ScCuIn2 [I4/mmm], (116) slab by r2SCAN+rVV10 → surface energy 1.30 J/m2
SrPtGe3 [I4mm], (100) slab by r²SCAN → surface energy 0.79 J/m2
NaScP2S6 [Fdd2], (111) slab by r²SCAN → surface energy 0.25 J/m2
Cu2ZrCl6 [P1], (01-1) slab by r2SCAN+D4 → surface energy 0.11 J/m2